First-principles data

With B3LYP-D4/C-PCM with no outer waters, we obtain for [MoO3Cl]− in water (singlet tetrahedral complex) a bond length d(Mo-Cl) of 2.330 angstrom and a Mo–O distance (terminal oxo) of 1.728 angstrom.
Calculations on [MoCl(OH)3(H2O)2] dissolved in water (distorted octahedral, triplet) with B3LYP-D4/C-PCM with no outer waters yield a bond length d(Mo-Cl) of 2.407 angstrom, a shortest Mo–O(hydroxide) distance of 1.913 angstrom, a maximum Mo–O bond length to a hydroxide ligand of 1.954 angstrom, a shortest bond distance between molybdenum and an aqua ligand of 2.206 angstrom and a longest Mo–OH2 bond length of 2.316 angstrom.